Simulation summary

At the r²SCAN level, ScMoSbO₆ [#2] shows a formation enthalpy of -2.41 eV per atom.